Calculated properties

With r2SCAN meta-GGA, we obtain for MgTiF6 (magnesium hexafluorotitanate) (space group Fm-3m, cubic) (remark: doubtful) an effective mass of electrons of 6.32 m₀.

With N12, we obtain for BaPbW2O8 (space group I-4m2, tetragonal) an effective mass of electrons of 1.35 m₀.

Calculations on BaAl2ZrO6 (space group P-3m1, trigonal) with DFT (PBEsol) yield an effective mass of electrons of 1.58 m₀.

With r2SCAN meta-GGA, we obtain for CaMgSe2 (space group R-3m, rhombohedral) an effective mass of electrons of 0.43 m₀.

With r2SCAN meta-GGA, we obtain for ScCuSTe (space group C2/m, monoclinic) an effective mass of electrons of 0.99 m₀.

With vdW-DF2, we obtain for RbKPdBr3Cl (space group Pm, monoclinic) an effective mass of electrons of 0.81 m₀.

With r2SCAN meta-GGA, we obtain for In4GeP2S (space group I-42m, tetragonal) an effective mass of electrons of 0.06 m₀.

Calculations on Sr2YLuAg2Se6 (space group Cm, monoclinic) with DFT (PBEsol) yield an effective mass of electrons of 0.37 m₀.

Calculations on YSc2GaN4 (space group Cmmm, orthorhombic) with DFT (PBEsol) yield an effective mass of electrons of 0.21 m₀.

With r2SCAN meta-GGA, we obtain for Cs4H4S2TeSe (space group Cm) an effective mass of electrons of 0.50 m₀.

With r2SCAN meta-GGA, we obtain for KICl2 (potassium dichloroiodate) (space group P63/mmc, hexagonal) an effective mass of electrons of 0.90 m₀.

With MGGAC, we obtain for CuNCO (space group P21/m, monoclinic) an effective mass of electrons of 1.27 m₀.

Calculations on In2GaAl3N6 (space group P3m1, trigonal) with r2SCAN meta-GGA yield an effective mass of electrons of 0.21 m₀.

With DFT (PBEsol), we obtain for ordered CuGa0.5Al0.5Te2 (space group I-42m, tetragonal) (remark: doubtful: the gap is so narrow that the bands may be inverted) an effective mass of electrons of 0.17 m₀.

With TASK, we obtain for Pb2CdSnTe4 (space group R3m, rhombohedral) an effective mass of electrons of 0.15 m₀.

With TASK, we obtain for ZnSiSb2 (space group I-42d) an effective mass of electrons of 0.18 m₀.

With HISS, we obtain for SrCa2Al2As4 (space group C2/m, monoclinic) an effective mass of electrons of 0.33 m₀.

Calculations on K2CdPbO4 (space group P2/m, monoclinic) with mBJ yield an effective mass of electrons of 0.55 m₀.

Calculations on LiTiRhSn (space group F-43m) with TASK yield an effective mass of electrons of 0.85 m₀.

Calculations on PtGeS (space group P213) with GAM (remark: doubtful) yield an effective mass of electrons of 0.38 m₀.

Calculations on BeZnS2 (space group P-4m2, tetragonal) with DFT (PBEsol) yield an effective mass of electrons of 0.41 m₀.

With r2SCAN+rVV10, we obtain for ordered Cd0.25Zn0.75S0.25Te0.75 (space group R3m, rhombohedral) an effective mass of electrons of 0.13 m₀.

Calculations on Cd2Zn4Se4STe (space group P1, triclinic) with SCAN+rVV10 yield an effective mass of electrons of 0.12 m₀.

Calculations on SrPbSe2 (space group P4/mmm) with vdW-DF-C09 yield an effective mass of electrons of 0.14 m₀.